First-principles data

Calculations on a W-for-C substitution in 4H-CSi (4H, 1×10²⁰ cm⁻³ of neutral W_C(h), relaxed off-center, W_i–V_C-like) with PBEsol (partly with r2SCAN force constants) + T-matrix and Boltzmann transport (remark: the same calculation in r2SCAN missed its lab check; from a small supercell, whose images affect the defect strongly) yield a mean phonon-defect scattering rate from the mass change alone (2 THz) of 5.2 ns⁻¹, a mean phonon-defect scattering rate from the mass change alone (3 THz) of 73 ns⁻¹, a mean phonon-defect scattering rate from the mass change alone (4 THz) of 770 ns⁻¹, a mean phonon-defect scattering rate from the mass change alone (6 THz) of 110 ns⁻¹, a mean phonon-defect scattering rate from the mass change alone (8 THz) of 61 ns⁻¹ and a mean phonon-defect scattering rate from the mass change alone (12 THz) of 88 ns⁻¹.